DFT results

BEEF-vdW on rev-vdW-DF2 geometries predicts that an ordered monolayer of the thiol C11H22S (R-SH → RS* + ½ H2, R = undec-10-enyl) on bare Ni(111) substrate (3.85 molecules per square nanometre, with 1 in the computational cell) (remark: not checked against measurements; uncertain by about 0.2 μB) has a change in the ferromagnetic slab's spin moment on coating of -0.2 μB per molecule.